First-principles data

| Compound | System | Theory | Remark | Result |
|---|---|---|---|---|
| a-HfO₂, initial OH density 6.7 nm⁻², OH → F exchange 0.8 nm⁻² | periodic surface cell, 1.20 nm² in area | r2SCAN+rVV10 | one patch of a glass that a learned potential made | mean Bader charge before the modification (surface Hf bonded to 1 F of the added atoms) 2.74 e; mean Bader charge after the modification (surface Hf bonded to 1 F of the added atoms) 2.76 e; mean length of the intact back bonds to O before the modification (surface Hf bonded to 1 F of the added atoms) 2.186 Å; mean length of the intact back bonds to O after the modification (surface Hf bonded to 1 F of the added atoms) 2.177 Å |
| InGaZnO₄ (amorphous, OH-terminated, rearranged) with Br substituted for OH at an areal density of 1.7 nm⁻² | periodic surface cell, 1.16 nm² in area | r2SCAN+rVV10 | one patch of a glass that a learned potential made | mean Bader charge before the modification (surface Ga bonded to 1 Br of the added atoms) 1.96 e; mean Bader charge after the modification (surface Ga bonded to 1 Br of the added atoms) 1.81 e; mean length of the intact back bonds to O before the modification (surface Ga bonded to 1 Br of the added atoms) 1.857 Å; mean length of the intact back bonds to O after the modification (surface Ga bonded to 1 Br of the added atoms) 1.853 Å |